| Compound | Case | Method | Remark | ε(0/-1) − E_VBM, Si [eV] |
|---|---|---|---|---|
| interstitial H near the Si(111)/Si3N4 interface | 0.6 Å inside a-Si3N4 from interface 1, coordinated by 1 N (q = +1) or 1 Si (q = -1) | TASK | one site in one model; a metastable level in HSE06; its rebonding leaves an atom further out short of a bond; the same calculation in HSE06 missed its lab check | 0.35 |